DFT results

Crystal	Space group	Case	Functional	Remark	Result	experiment
Al3InSb4	P-43m	-	LDA	-	harmonic average of the effective mass of holes over crystal directions 0.152 m_e; mixing enthalpy with respect to F4̄3m AlSb and F4̄3m InSb 5.420 meV/atom	-
sphalerite ZnSe	-	-	LDA	-	harmonic average of the effective mass of holes over crystal directions 0.224 m_e	hole mass = 0.6 m_e (zincblende, 300 K)
Ruddlesden-Popper TiSr₂O₄	-	-2% biaxial strain in the (001) plane	r2SCAN	-	harmonic average of the effective mass of holes over crystal directions 1.435 m_e; energy relative to the unstrained structure 10.65 meV/atom; mean biaxial stress (tension positive) -6.267 GPa	-
K3AuO	Pm-3m	-	GLLB-SC	doubtful	harmonic average of the effective mass of holes over crystal directions 2.555 m_e	-